{"formula": "WN(10-10)", "sg": "No. 186", "case": "slab thickness = 5.0 Å", "xc": "r²SCAN", "E_surf [J/m^2]": 1.1}
{"formula": "fcc Ag(111)", "case": "slab thickness = 9.6 Å", "xc": "WC", "remark": "doubtful: it includes the strain energy of another functional's geometry", "E_surf [J/m^2]": 1.0, "measured": "Ag (Fm-3m): mean surface energy = 1.14 J/m² (crystal-vapor)"}
{"formula": "L10 NiPt(110)", "case": "slab thickness = 3.8 Å", "xc": "PET-OMat-S (machine-learned potential)", "E_surf [J/m^2]": 2.1}
{"formula": "α-cristobalite SiO2", "sg": "P43212", "case": "(001) surface, 8.8 Å film", "xc": "DFT-LDA", "remark": "doubtful: it includes the strain energy of another functional's geometry", "E_surf [J/m^2]": 2.1, "measured": "SiO2 (amorphous): mean surface energy = 0.27 J/m² (surface enthalpy)"}
{"formula": "alpha′-Ag3In(111)", "case": "slab thickness = 9.8 Å", "xc": "PBE+D3(BJ)", "remark": "doubtful: it includes the strain energy of another functional's geometry", "E_surf [J/m^2]": 1.1}
{"formula": "PdNi(11-20)", "sg": "No. 166", "case": "slab thickness = 9.4 Å", "xc": "GGA-PBE", "E_surf [J/m^2]": 1.7}
{"formula": "B2NP(11-20)", "sg": "No. 160", "case": "slab thickness = 8.7 Å", "xc": "revPBE", "remark": "doubtful: it includes the strain energy of another functional's geometry", "E_surf [J/m^2]": 0.3}
{"formula": "ZrSiS(100)", "sg": "No. 129", "case": "slab thickness = 16.0 Å", "xc": "TPSS", "remark": "doubtful: it includes the strain energy of another functional's geometry", "E_surf [J/m^2]": 1.7}
{"formula": "Nb(111)", "sg": "No. 229", "case": "slab thickness = 4.8 Å", "xc": "GGA-PBE", "remark": "doubtful: it includes the strain energy of another functional's geometry", "E_surf [J/m^2]": 2.4, "measured": "Nb (Im-3m): mean surface energy = 2.1 J/m² (high temperature, printed temperature unit doubtful)"}
{"formula": "BaSnO2(010)", "sg": "No. 14", "case": "slab thickness = 10.9 Å", "xc": "SevenNet-l3i5 (machine-learned potential)", "E_surf [J/m^2]": 0.1}
{"formula": "Ru2PAs(010)", "sg": "No. 26", "case": "slab thickness = 12.9 Å", "xc": "PET-OMat-S (machine-learned potential)", "E_surf [J/m^2]": 1.8}
{"formula": "In4GaSb5", "sg": "I-4m2", "case": "(100) surface, 4.6 Å film", "xc": "r²SCAN", "E_surf [J/m^2]": 0.4}
{"formula": "MoGeSi(110)", "sg": "No. 107", "case": "slab thickness = 6.9 Å", "xc": "GGA-PBEsol", "E_surf [J/m^2]": 2.2}
{"formula": "AgCuIn2S4(100)", "sg": "No. 82", "case": "slab thickness = 5.6 Å", "xc": "GGA-PBEsol", "E_surf [J/m^2]": 0.8}
{"formula": "Ba2N(11-20)", "sg": "No. 166", "case": "slab thickness = 9.8 Å", "xc": "AM05", "remark": "doubtful: it includes the strain energy of another functional's geometry", "E_surf [J/m^2]": 0.5}
{"formula": "pyrite-type PtBi2(001)", "case": "slab thickness = 6.7 Å", "xc": "RPBE", "remark": "doubtful: it includes the strain energy of another functional's geometry", "E_surf [J/m^2]": 0.6}
{"formula": "AuCu3Sn4", "sg": "C2/m", "case": "(010) surface, 4.2 Å film", "xc": "GGA-PBEsol", "E_surf [J/m^2]": 0.9}
{"formula": "GeSiO4", "sg": "Cmmm", "case": "(010) surface, 6.1 Å film", "xc": "optB88-vdW", "remark": "doubtful: it includes the strain energy of another functional's geometry", "E_surf [J/m^2]": 1.1}
{"formula": "InAlP2(010)", "sg": "No. 26", "case": "slab thickness = 13.8 Å", "xc": "GGA-PBEsol", "E_surf [J/m^2]": 0.7}
{"formula": "Ba2PbAs2(100)", "sg": "No. 36", "case": "slab thickness = 8.9 Å", "xc": "PBEsol+D3", "remark": "doubtful: it includes the strain energy of another functional's geometry", "E_surf [J/m^2]": 0.7}
{"formula": "Lu2Pd2In(100)", "sg": "No. 127", "case": "slab thickness = 11.3 Å", "xc": "SCAN", "remark": "doubtful: it includes the strain energy of another functional's geometry", "E_surf [J/m^2]": 1.4}
{"formula": "SnGeO4", "sg": "I41md", "case": "(110) surface, 4.7 Å film", "xc": "GGA-PBE", "E_surf [J/m^2]": 0.8}
{"formula": "ZrTi3(0001)", "sg": "No. 194", "case": "slab thickness = 7.0 Å", "xc": "rev-vdW-DF2", "remark": "doubtful: it includes the strain energy of another functional's geometry", "E_surf [J/m^2]": 2.0}
{"formula": "InGaAlP3(11-20)", "sg": "No. 156", "case": "slab thickness = 7.9 Å", "xc": "PBE+D3", "remark": "doubtful: it includes the strain energy of another functional's geometry", "E_surf [J/m^2]": 0.9}